First-principles data

[DFT-PBE] TaSnS4, sheet, on the lattice of TaSnSe4: mean distance to the nearest neighbour = 2.518 Å, height between the outermost atoms = 2.752 Å, mean distance from the S site to its 3 nearest neighbours = 2.600 Å
[DFT-PBE] InGaZnO4 (R3m), +2.4% biaxial strain in the (0001) plane, other dimensions held: mean distance to the nearest neighbour = 2.038 Å, shortest distance from In to its first shell of neighbours = 2.251 Å, longest distance from In to its first shell of neighbours = 2.257 Å
[DFT-PBE] copper: mean distance to the nearest neighbour = 2.571 Å, lattice constant a = 3.636 Å, mean distance from the Cu site to its 12 nearest neighbours = 2.571 Å; vs measured: a = 3.615 Å (polycrystal, electropolished, commercial-purity copper M1, X-ray diffraction)
[rev-vdW-DF2] ordered GeS0.25Se0.75 (Pm), -2.4% biaxial strain in the (001) plane, other dimensions held: mean distance to the nearest neighbour = 2.526 Å, shortest distance from Ge to its first shell of neighbours = 2.441 Å, longest distance from Ge to its first shell of neighbours = 2.612 Å
[DFT-PBE] BST50 (P4/mmm), +1.5% uniaxial strain along [001], other dimensions held: mean distance to the nearest neighbour = 2.159 Å, shortest distance from Sr to its first shell of neighbours = 2.791 Å, longest distance from Sr to its first shell of neighbours = 2.820 Å
[DFT-PBEsol] WTiO4 (Cmmm), +3.38% shear strain between [100] and [010]: mean distance to the nearest neighbour = 1.972 Å, shortest distance from Ti to its first shell of neighbours = 1.963 Å, longest distance from Ti to its first shell of neighbours = 1.996 Å
[DFT-PBE] LiRuZn2 (Fm-3m), on the lattice of ScRuZn2: mean distance to the nearest neighbour = 2.722 Å, mean distance from the Li site to its 8 nearest neighbours = 2.722 Å
[DFT-PBEsol] alumina (R-3), +3% shear strain between [1-100] and [0001]: mean distance to the nearest neighbour = 1.856 Å, shortest distance from O to its first shell of neighbours = 1.842 Å, longest distance from O to its first shell of neighbours = 2.032 Å
[DFT-PBEsol] hcp cadmium (P6_3/mmc), +2.25% uniaxial strain along [11-20], other dimensions held: mean distance to the nearest neighbour = 3.029 Å, shortest distance from Cd to its first shell of neighbours = 3.029 Å, longest distance from Cd to its first shell of neighbours = 3.191 Å
[DFT-PBE] MnGaAlS4, atomically thin sheet: mean distance to the nearest neighbour = 2.320 Å, height between the outermost atoms = 9.171 Å, lattice constant a = 3.689 Å, mean distance from the S site to its first shell of neighbours = 2.358 Å
[DFT-PBE] Pb4As (I4/mmm), +3% shear strain between [100] and [001]: mean distance to the nearest neighbour = 3.243 Å, shortest distance from Pb to its first shell of neighbours = 3.122 Å, longest distance from Pb to its first shell of neighbours = 3.762 Å
[DFT-PBEsol] β-CdAu: mean distance to the nearest neighbour = 2.878 Å, lattice constant a = 3.323 Å, mean distance from the Cd site to its 8 nearest neighbours = 2.878 Å; vs measured: a = 3.312 Å (β, bcc, phase stable above 100 °C)
[DFT-PBEsol] PdAu2In3 (P3m1), on the lattice of NiAu2In3: mean distance to the nearest neighbour = 2.705 Å, mean distance from the Pd site to its 6 nearest neighbours = 2.659 Å
[DFT-PBEsol] Cd2In3ScO8 (R-3m), on the lattice of Cd2In3AlO8: mean distance to the nearest neighbour = 2.124 Å, mean distance from the Sc site to its 6 nearest neighbours = 2.098 Å
[DFT-PBEsol] AsSc3SeTe5, sheet: mean distance to the nearest neighbour = 2.750 Å, height between the outermost atoms = 7.278 Å, lattice constant a = 3.851 Å, lattice constant b = 13.50 Å, mean distance from the As site to its 7 nearest neighbours = 3.040 Å
[PBE+D3(BJ)] ordered HfS0.4Se1.6 (P-3m1), +3% biaxial strain in the (0001) plane, other dimensions held: mean distance to the nearest neighbour = 2.657 Å, shortest distance from S to its first shell of neighbours = 2.568 Å, longest distance from S to its first shell of neighbours = 2.568 Å
[PBE+D3(BJ)] FeNbAs2Cl2 (P-6m2), +2% biaxial strain in the (0001) plane, other dimensions held: mean distance to the nearest neighbour = 2.472 Å, shortest distance from As to its first shell of neighbours = 2.409 Å, longest distance from As to its first shell of neighbours = 2.409 Å
[DFT-PBE] NbW2IrO8 (Cmmm), +1.12% shear strain between [100] and [010]: mean distance to the nearest neighbour = 1.989 Å, shortest distance from Nb to its first shell of neighbours = 2.044 Å, longest distance from Nb to its first shell of neighbours = 2.052 Å
[DFT (LDA)] ordered Ge0.25Si0.75O2 (C2), on the lattice of SnSi3O8: mean distance to the nearest neighbour = 1.623 Å, mean distance from the Ge site to its 4 nearest neighbours = 1.732 Å
[DFT-PBEsol] Re3Mn3In2C2 (P4mm), +1% biaxial strain in the (110) plane, other dimensions held (remark: not the ground state): mean distance to the nearest neighbour = 2.157 Å, shortest distance from Mn to its first shell of neighbours = 1.902 Å, longest distance from Mn to its first shell of neighbours = 2.029 Å
[DFT-PBEsol] ordered Ga0.5Al0.5Te, atomically thin sheet, +1.6% biaxial strain in its plane: mean distance to the nearest neighbour = 2.581 Å, height between the outermost atoms = 4.988 Å, shortest distance from Al to its first shell of neighbours = 2.477 Å, longest distance from Al to its first shell of neighbours = 2.685 Å
[DFT-PBE] Zr2MnCoSe2 (R3m), -3% biaxial strain in the (0001) plane, other dimensions held: mean distance to the nearest neighbour = 2.472 Å, shortest distance from Zr to its first shell of neighbours = 2.463 Å, longest distance from Zr to its first shell of neighbours = 2.845 Å
[DFT-PBEsol] ordered Ga0.5Al1.5O3 (R3), +4.5% uniaxial strain along [0001], other dimensions held: mean distance to the nearest neighbour = 1.896 Å, shortest distance from O to its first shell of neighbours = 1.890 Å, longest distance from O to its first shell of neighbours = 2.127 Å
[DFT-PBEsol] SiGeO4 (I41md), +2% uniaxial strain along [001], other dimensions held: mean distance to the nearest neighbour = 1.807 Å, shortest distance from Ge to its first shell of neighbours = 1.883 Å, longest distance from Ge to its first shell of neighbours = 1.902 Å
[DFT-PBEsol] InGa5P3As3 (Pm), +3% uniaxial strain along [001], other dimensions held: mean distance to the nearest neighbour = 2.426 Å, shortest distance from Ga to its first shell of neighbours = 2.387 Å, longest distance from Ga to its first shell of neighbours = 2.499 Å
[DFT (LDA)] InAlSb2 (P-4m2), +3% shear strain between [001] and [110]: mean distance to the nearest neighbour = 2.687 Å, shortest distance from In to its first shell of neighbours = 2.772 Å, longest distance from In to its first shell of neighbours = 2.789 Å
[DFT-PBEsol] SnFCl (P4/nmm), on the lattice of PbFCl: mean distance to the nearest neighbour = 2.681 Å, mean distance from the Sn site to its 4 nearest neighbours = 2.496 Å
[DFT-PBEsol] Ge2PBr, atomically thin sheet, +2% biaxial strain in its plane: mean distance to the nearest neighbour = 2.482 Å, height between the outermost atoms = 8.365 Å, shortest distance from Br to its first shell of neighbours = 2.665 Å, longest distance from Br to its first shell of neighbours = 2.665 Å
[DFT-PBEsol] MnPd2Ni (Pmm2), +3.6% shear strain between [100] and [010]: mean distance to the nearest neighbour = 2.561 Å, shortest distance from Mn to its first shell of neighbours = 2.544 Å, longest distance from Mn to its first shell of neighbours = 2.865 Å
[DFT-PBE] Sc2GaN3 (P-3m1), -2.25% biaxial strain in the (0001) plane, other dimensions held: mean distance to the nearest neighbour = 2.175 Å, shortest distance from Sc to its first shell of neighbours = 2.199 Å, longest distance from Sc to its first shell of neighbours = 2.216 Å
[DFT-PBE] Ag7In3 (P3m1), +1.6% uniaxial strain along [0001], other dimensions held (remark: doubtful: the k-mesh, or the interpolation on it, may be too coarse): mean distance to the nearest neighbour = 2.977 Å, shortest distance from In to its first shell of neighbours = 3.053 Å, longest distance from In to its first shell of neighbours = 3.845 Å
[DFT-PBEsol] In5AlP3As3 (P3m1), +5.4% shear strain between [11-20] and [1-100]: mean distance to the nearest neighbour = 2.527 Å, shortest distance from P to its first shell of neighbours = 2.538 Å, longest distance from P to its first shell of neighbours = 2.574 Å